DFT results

The (001) surface of Co2V2O5(SeO3)2 (space group P21/m) (ending in 2 O over Se) was studied in r²SCAN+U, where its tensile surface stress averaged over directions equals 1.1 N/m.
The (100) surface of cubic Au2TiAl (space group Fm-3m, no. 225) (terminated by half a plane of Au over TiAl) was studied in DFT-r2SCAN, where its tensile surface stress averaged over directions equals 1.5 N/m.